According to MACE-MPA-0 (machine-learned potential), trigonal Sc3GaB5Al3N12 [No. 157] (remark: doubtful: the cell and its end members may not have kept one structure) has an alloy formation enthalpy from the P3m1 parent compounds ScGa2AlN4 and ScB2AlN4 of -5.738 meV/atom.
At the optB86b-vdW level, Sc3Ga5BAl3N12 [P31m] (remark: doubtful: it includes the strain energy of another functional's geometry) shows an alloy formation enthalpy from the P3m1 parent compounds ScGa2AlN4 and ScB2AlN4 of -4.471 meV/atom.